Task: estimate the DFT (r2SCAN) result for N diffusion along the coincidence interface of Ru(0001) with N-terminated WC-type TaN(0001) (matched at 16:13 surface cells, rotated by 13.9°, TaN strained by 2.2% and 2.2%) (remark: this method missed its lab check; an idealized interface; some host atoms leave their sites in the lowest form).
Answer: relative energy of interstitial N, referenced to the most stable N state there 0.34 eV